{"formula": "KMnS2", "sg": "Pnma", "xc": "r²SCAN", "atomic volume [Å³ per atom]": 23.1}
{"formula": "Ta5CuAu4", "sg": "Cmmm", "case": "(010) surface", "xc": "GGA-PBEsol", "specific surface energy [J/m^2]": 1.92}
{"formula": "Ti7In2B12", "sg": "P-6m2", "xc": "r²SCAN", "atomic volume [Å³ per atom]": 10.3}
{"formula": "Pd7Sc2Nb12Mo8Se8S32(0001) surface", "sg": "R3m", "xc": "r²SCAN", "specific surface energy [J/m^2]": 0.21}